Simulation summary

[vdW-DF3-opt1] ordered Sn0.5Ge0.25Si0.25 [Pm], Bi_{Sn} (site 4 of 6), 1 out of 12: N(E) within ~0.4 eV of EF = 0.170 states/eV per atom
[hybrid DFT (HSE06)] monoclinic indium orthovanadate [C2/m]: theoretical widest gap in the density of states around EF = 4.676 eV, theoretical E_gap (HOMO-LUMO) = 4.676 eV
[SG4] Ti2Pd2Ni2InAl [P-4m2], Li_{Pd}, 1 out of 8: N(E) within ~0.4 eV of EF = 0.750 states/eV per atom
[BEEF-vdW] Mn2FeMoO6 [R3], Cl_{O} (site 1 of 2), 1 out of 24 (remark: doubtful): N(E) within ~0.4 eV of EF = 0.529 states/eV per atom, electron spin polarization in an energy window around EF = -38.57 %, total spin magnetic moment of the cell = 40.67 Bohr magnetons, maximum spin magnetic moment on a single atom = 4.051 Bohr magnetons
[DFT (r2SCAN)] (010)-oriented Sr3Al2Ge2 surface [Immm], film 9.6 angstroms in thickness: N(E) within ~0.2 eV of EF = 0.474 states/eV per atom
[rev-vdW-DF2] FrTl2F7 [Cmmm], F_{i}^{0}, cell size N_atoms = 30: total spin magnetic moment of the cell = 1 Bohr magnetons, maximum spin magnetic moment on a single atom = 0.518 Bohr magnetons
[r²SCAN+SOC] D022 TaPd3 [I4/mmm], Al_{Ta}, 1 out of 9: N(E) within ~0.4 eV of EF = 0.369 states/eV per atom
[BEEF-vdW] Y8Ni4Al3Ga [I4/mmm] (remark: doubtful: it includes the strain energy of another functional's geometry): formation energy = -0.44 eV/atom
[hybrid DFT (HSE06)] La8SiBi5 [I-4], V_{Bi}^{0} (site 1 of 2), supercell size: 28 atoms, reference: pure elements (remark: doubtful: it includes the strain energy of another functional's geometry): E_f = 3.55 eV
[hybrid DFT (HSE06)] (010)-oriented Sc2Ru3Al surface [Cmmm], film 19.7 angstroms in thickness: work function φ = 4.22 eV
[DFT (r2SCAN)] CoSeS [P3m1], atomically thin sheet, 3-layer (remark: doubtful): work function φ = 5.61 eV
[DFT (PBEsol)] L12 MnNi3 [Pm-3m], Sc substituting for Ni, 1 in 24 (remark: doubtful): total spin magnetic moment of the cell = 35.78 Bohr magnetons
[hybrid DFT (HSE06)] Ca6S5 [C2/m]: theoretical Eg = 0.93 eV
[DFT (PBEsol)] VPtGa [I4mm], Vac_{Pt}^{0}, cell size N_atoms = 27: N(E) within ~0.4 eV of EF = 0.730 states/eV per atom
[DFT (PBEsol)] (11-20)-oriented ordered AlP0.5Sb0.5 surface [R3m], film 10.3 angstroms in thickness: electron affinity = 4.60 eV
[hybrid DFT (HSE06)] CaMg2Zn9 [C2/m], V_{Mg}^{0}, cell size N_atoms = 36: N(E) within ~0.4 eV of EF = 0.239 states/eV per atom